Calculated properties

[DFT-HSE06] AgHg2GaTe4 [I-42m]: net magnetic moment = 0.00 μB/atom
[DFT-r2SCAN] BiNiLaO [P4/nmm, tetragonal]: net magnetic moment = 0.00 μB/atom
[DFT-r2SCAN] Hf3ZrBN3 [Pm-3m]: net magnetic moment = 0.00 μB/atom
[r2SCAN+rVV10] α-Si₃N₄: net magnetic moment = 0.00 μB/atom
[r2SCAN+U] V₂UO₆ [P1̄, triclinic]: net magnetic moment = 0.44 μB/atom
[r2SCAN+rVV10] InYS₂ [R3̄m, rhombohedral]: net magnetic moment = 0.00 μB/atom
[DFT-PBEsol] ZnTi₂N [P6₃/mmc, hexagonal]: net magnetic moment = 0.00 μB/atom
[r2SCAN+rVV10] Li2ZrN2 [P-3m1]: net magnetic moment = 0.00 μB/atom
[DFT-r2SCAN] CaB₂C₆ [Cccm, orthorhombic]: net magnetic moment = 0.00 μB/atom
[r2SCAN+rVV10] Nb₂HfC₂ [R3̄m, rhombohedral]: net magnetic moment = 0.00 μB/atom
[DFT-r2SCAN] Sc₂SbO [Pmmn, orthorhombic]: net magnetic moment = 0.00 μB/atom
[DFT-r2SCAN] InYTe₃ [R3m, rhombohedral]: net magnetic moment = 0.00 μB/atom
[DFT-r2SCAN] PbCsIBr₂ [P4/mbm, tetragonal]: net magnetic moment = 0.00 μB/atom
[DFT-r2SCAN] NiCoB [Fmmm, orthorhombic]: net magnetic moment = 0.00 μB/atom
[DFT-r2SCAN] Sc₆As₂S [P6̄2m, hexagonal] (remark: the magnetic order is undecided): net magnetic moment = 0.00 μB/atom
[DFT-r2SCAN] Pd₂TmLi₂ [I4/mmm, tetragonal] (remark: 4f moments left out): net magnetic moment = 0.00 μB/atom
[DFT-r2SCAN] rock-salt ScP [Fm-3m]: net magnetic moment = 0.00 μB/atom
[r2SCAN+rVV10] Hg4Te3S [I-42m]: net magnetic moment = 0.00 μB/atom
[DFT-r2SCAN] L12 ZrPt3 [Pm-3m]: net magnetic moment = 0.00 μB/atom
[DFT-r2SCAN] CsSCN [Pnma]: net magnetic moment = 0.00 μB/atom
[r2SCAN+rVV10] TcSn₇Zn₈Cu₈Ag₈Se₃₂ [C2, monoclinic] (remark: the magnetic order is undecided): net magnetic moment = 0.00 μB/atom
[r2SCAN+rVV10] Co₂SbSe [P6̄m2, hexagonal]: net magnetic moment = 0.66 μB/atom
[r2SCAN+rVV10] Al₄GaSb₅ [Imm2, orthorhombic]: net magnetic moment = 0.00 μB/atom
[r2SCAN+rVV10] SrCu2Al3 [P6/mmm]: net magnetic moment = 0.00 μB/atom
[HSEsol] Nd₈SrAg₇Cs₁₆Br₄₈ [Fm3̄m, cubic] (remark: 4f moments left out): net magnetic moment = 0.00 μB/atom
[r2SCANh] Al₁₅MnZn₈O₃₂ [C2/m, monoclinic] (remark: the magnetic order is undecided): net magnetic moment = 0.07 μB/atom
[DFT-HSE06] Zn3Mo2O9 [P21/m]: net magnetic moment = 0.00 μB/atom
[DFT-r2SCAN] Pt₂Ni₅ [C2/m, monoclinic]: net magnetic moment = 0.67 μB/atom
[DFT-r2SCAN] MgCuAl2 [Cmcm]: net magnetic moment = 0.00 μB/atom
[r2SCANh] Mg₅SeS₄ [I4/mmm, tetragonal]: net magnetic moment = 0.00 μB/atom
[r2SCAN+U] Fe₁₁O₁₂ [P1̄, triclinic]: net magnetic moment = 0.00 μB/atom
[DFT-r2SCAN] KTeF5 [Pbcm]: net magnetic moment = 0.00 μB/atom